[r2SCAN+rVV10] Sr8AuAs5 (I-4): distance to the next valence band = 0.00 eV
[r2SCAN+rVV10] C₁₆H₂₈N₁₀O₁₀Zn (P1̄): distance to the next valence band = 0.42 eV
[r2SCAN] Tl2CdSnO6 (R3): distance to the next valence band = 0.00 eV
[r2SCAN] Sr2CeO4 (Pbam): distance to the next valence band = 0.01 eV
[r2SCAN+rVV10] Rb₂AcSbTe₄ (P2/m): distance to the next valence band = 0.04 eV
[r2SCAN+rVV10] K₄NiP₂S₈ (P1̄): distance to the next valence band = 0.00 eV
[r2SCAN+rVV10] Pb₇Bi₄Se₁₃ (C2/m): distance to the next valence band = 0.14 eV
[r2SCAN+rVV10] C₁₆H₁₂FIO₂S (P1̄): distance to the next valence band = 0.08 eV